DFT results

Compound  Symmetry  System  Method  Remark  Highest zone-center phonon frequency [cm-1]
SrB2PbSe6  R-3  -  MACE-MPA-0 (machine-learned potential)  without LO-TO splitting  609
N₂O₅Zr₄  I4cm  +2% biaxial strain in (110), no Poisson relaxation  PBEsol  without LO-TO splitting  714
S₄Sc₅Se  R-3m  -  MACE-MPA-0 (machine-learned potential)  without LO-TO splitting  304
Hf2MnRh  P4/mmm  -  PBEsol  without LO-TO splitting  239
Lu3ZnN  P4/mmm  -  SevenNet-0 (machine-learned potential)  without LO-TO splitting  351
C₂H₄P₄  Cc  -  rVV10  without LO-TO splitting  3015
O₆PbTeW  P3  -  PET-OMat-S (machine-learned potential)  without LO-TO splitting  802
Cu₂Pd₅  C2/m  -  MACE-MPA-0 (machine-learned potential)  without LO-TO splitting  196
C₄H₄N₈  P2₁/c  6 GPa  PET-MAD-S 1.6+D3(BJ) (machine-learned potential)  without LO-TO splitting  3341
InNiPd₂  P4/mmm  -  PBEsol  without LO-TO splitting  218
Cu₃FeZr₄  P4/mmm  -  SevenNet-0 (machine-learned potential)  doubtful: it relaxed to a cell whose proportions differ from the given one's by over 8%; without LO-TO splitting  183
Ge₂Nb₃SiZr₃  P-62m  -  SevenNet-0 (machine-learned potential)  without LO-TO splitting  396